Simulation summary

compound & space group & functional & remark & alloy formation enthalpy from the Pnnm parent compounds RuN₂ and RuP₂ [meV/atom] \\
\hline
RuPN & Pmn21 & DFT-LDA & doubtful: it includes the strain energy of another functional's geometry & -16.40 \\